DFT results

Al2CoMn, slab cut parallel to the (110) plane, ca. 8 Å thick, outermost aluminum exchanged for tin
functional: DFT (PBEsol)
mean distance to the nearest neighbour: 2.465 Å
height between the outermost atoms: 6.828 Å
distance from a replaced site to the nearest atom of the rest of the film: 2.514 Å

ordered Ta0.5Nb0.5P (space group Pc)
functional: HSE03
theoretical band gap: 0.00 eV

BN (space group P-6m2), freestanding sheet, number of layers: 1
functional: DFT-LDA
ionization potential: 6.09 eV

VNbS2Se2, freestanding sheet
functional: RPBE
density of states within about 0.4 eV of the Fermi level: 0.552 states/eV per atom
spin polarisation near the Fermi level: 27.37 %
largest spin moment on one atom: 1.192 μB

PtPdTe2 (space group P-3m1), (11-20) facet, slab thickness = 10.5 Å
functional: DFT (PBE)
work function: 4.58 eV

ordered Hf0.75Zr0.25SnS4 (space group P2/m)
functional: rSCAN
remark: doubtful: it includes the strain energy of another functional's geometry
energy of mixing from ZrSnS4 and HfSnS4 in the Imma structure: 0.097 meV/atom

GeSe2, slab cut parallel to the (110) plane, ca. 7 Å thick, outermost selenium exchanged for sulfur
functional: DFT (PBEsol)
theoretical band gap: 0.00 eV

Sc3Y2N5 (space group C2/m), Zr replacing Sc (site 1 of 2), 1 out of 9
functional: PET-MAD-S 1.6 (machine-learned potential)
substitution energy: -0.19 eV